transition-state theory on HSE06-D3(BJ)//r2SCAN+rVV10 predicts that the reaction C6H6N* + H* → aniline at a full inhibitor layer of aniline (bound by aniline + OH* → C6H6N* + H2O; 4.2 per nm²) on amorphous HfO2 with 6.7×10¹⁴ OH/cm² (A = 1.19 nm² per cell) (remark: r2SCAN+rVV10 missed its lab check on layers' densities and losses; a higher saddle may lie on the way; an unconfirmed saddle; one patch of a glass that a learned potential made; other bonds change too; the loss may only thin the layer; with estimated vibrations) has a log10 of the net rate per site in s⁻¹ at 150 °C, for this reaction in the absence of competing ones of 0.2, a log10 of the net rate per site in s⁻¹ at 250 °C, for this reaction in the absence of competing ones of 3.6, a log10 of the net rate per site in s⁻¹ at 350 °C, for this reaction in the absence of competing ones of 5.9 and a log10 of the net rate per site in s⁻¹ at 450 °C, for this reaction in the absence of competing ones of 7.5.
transition-state theory on rev-vdW-DF2//r2SCAN+rVV10 predicts that the reaction Ru(cymene)(chd) → Ru(cymene)* + chd* (Ru(cymene)(chd) = (1,3-cyclohexadiene)(p-cymene)ruthenium) on clean ruthenium (0001) surface (A = 1.01 nm², P = 10 Pa) (remark: this method missed its lab check on sticking probabilities; a higher saddle may lie on the way; crowded by its periodic images; the adsorbed molecule has a nearly broken bond) has a log10 of the net rate per site in s⁻¹ at 150 °C, for this reaction in the absence of competing ones of 4.2, a log10 of the net rate per site in s⁻¹ at 250 °C, for this reaction in the absence of competing ones of 4.1, a log10 of the net rate per site in s⁻¹ at 350 °C, for this reaction in the absence of competing ones of 4.1 and a log10 of the net rate per site in s⁻¹ at 450 °C, for this reaction in the absence of competing ones of 4.0.
transition-state theory on ωB97M-V//r2SCAN+rVV10 gives the reaction [CH3O3S]* + Hf(NMe2)4 → NMe2* + [CH3O3S]Hf(NMe2)3 (Hf(NMe2)4 = tetrakis(dimethylamido)hafnium) at a full inhibitor layer of methanesulfonic acid (bound by MeSO3H + NH2* → CH3SO3* + NH3; 3.4 per nm²) on amorphous Si3N4 with 4.3 NH2 and 4.3 NH per nm² (1.16 nm² cell, gas at 10 Pa) (remark: not checked against measurements; a higher saddle may lie on the way; an unconfirmed saddle; its edge-sharing tetrahedra may be unusually reactive; one patch of a glass that a learned potential made; the slab has a lower form; with estimated vibrations) a log10 of the net rate per site in s⁻¹ at 150 °C, for this reaction in the absence of competing ones of -39.9, a log10 of the net rate per site in s⁻¹ at 250 °C, for this reaction in the absence of competing ones of -33.6 and a log10 of the net rate per site in s⁻¹ at 350 °C, for this reaction in the absence of competing ones of -29.3.
transition-state theory on rev-vdW-DF2//r2SCAN+rVV10 gives the reaction C4H12NOSi* + H2 → C4H13NOSi + H* at a full inhibitor layer of bis(dimethylamino)dimethylsilane (bound by SiMe2(NMe2)2 + H* → SiC4H12N* + C2H7N; 2.0 per nm²) on amorphous TiO2 with 4.1×10¹⁴ OH/cm² (A = 1.46 nm², P = 10 Pa) (remark: r2SCAN+rVV10 missed its lab check on layers' densities and losses; one patch of a glass that a learned potential made; the loss may only thin the layer) a log10 of the net rate per site in s⁻¹ at 150 °C, for this reaction in the absence of competing ones of -19.5, a log10 of the net rate per site in s⁻¹ at 250 °C, for this reaction in the absence of competing ones of -14.2, a log10 of the net rate per site in s⁻¹ at 350 °C, for this reaction in the absence of competing ones of -11.2 and a log10 of the net rate per site in s⁻¹ at 450 °C, for this reaction in the absence of competing ones of -9.2.
transition-state theory on rev-vdW-DF2//r2SCAN+rVV10 predicts that the reaction BuSH → SBu* + H* (by S-H scission, with the H going to the surface's N; BuSH = butanethiol) on bare (100) face of TiN (A = 1.16 nm², P = 10 Pa) (remark: this method missed its lab check on sticking probabilities; the product can fall back, so it assumes a further step that takes 1 s; with estimated vibrations) has a log10 of the net rate per site in s⁻¹ at 150 °C, for this reaction in the absence of competing ones of -3.7, a log10 of the net rate per site in s⁻¹ at 250 °C, for this reaction in the absence of competing ones of -5.6, a log10 of the net rate per site in s⁻¹ at 350 °C, for this reaction in the absence of competing ones of -6.8 and a log10 of the net rate per site in s⁻¹ at 450 °C, for this reaction in the absence of competing ones of -7.7.
transition-state theory on r2SCAN+rVV10 predicts that the reaction Hf(NMe2)4 → Hf(NMe2)3* + NMe2* (Hf(NMe2)4 = tetrakis(dimethylamido)hafnium) at a full inhibitor layer of HCOOH (bound by HCOOH → CHO2* + ½ H2; 7.4 per nm²), less one molecule per cell, on clean tungsten (110) surface (A = 1.48 nm², P = 10 Pa) (remark: not checked against measurements; the inhibitors move aside, over an unknown barrier; the product can fall back, so it assumes a further step that takes 1 s; with estimated vibrations) has a log10 of the net rate per site in s⁻¹ at 150 °C, for this reaction in the absence of competing ones of -17.3, a log10 of the net rate per site in s⁻¹ at 250 °C, for this reaction in the absence of competing ones of -17.8 and a log10 of the net rate per site in s⁻¹ at 350 °C, for this reaction in the absence of competing ones of -18.1.
transition-state theory on r2SCAN+rVV10 predicts that the reaction O-H* + SiH2Cl2 → O-SiH2Cl* + HCl on amorphous Al2O3 with 7.2×10¹⁴ OH/cm² (A = 1.11 nm², P = 10 Pa) (remark: this method missed its lab check on sticking probabilities; includes a surface proton's move; one patch of a glass that a learned potential made; other bonds change too; the saddle covers only part of the step; the slab has a lower form) has a log10 of the net rate per site in s⁻¹ at 150 °C, for this reaction in the absence of competing ones of 4.4, a log10 of the net rate per site in s⁻¹ at 250 °C, for this reaction in the absence of competing ones of 4.4, a log10 of the net rate per site in s⁻¹ at 350 °C, for this reaction in the absence of competing ones of 4.3 and a log10 of the net rate per site in s⁻¹ at 450 °C, for this reaction in the absence of competing ones of 4.2.
transition-state theory on HSE06-D3(BJ)//r2SCAN+rVV10 gives the reaction O-H* + MoO2Cl2 → O-MoO2Cl* + HCl at a full inhibitor layer of trimethoxy(propyl)silane (bound by Si(nPr)(OMe)3 + H* → SiC5H13O2* + CH4O; 2.8 per nm²) on amorphous SiO2 with 4.1×10¹⁴ OH/cm² (A = 1.45 nm², P = 10 Pa) (remark: not checked against measurements; one patch of a glass that a learned potential made; the slab has a lower form; with estimated vibrations) a log10 of the net rate per site in s⁻¹ at 250 °C, for this reaction in the absence of competing ones of -10.8, a log10 of the net rate per site in s⁻¹ at 400 °C, for this reaction in the absence of competing ones of -8.7 and a log10 of the net rate per site in s⁻¹ at 550 °C, for this reaction in the absence of competing ones of -7.3.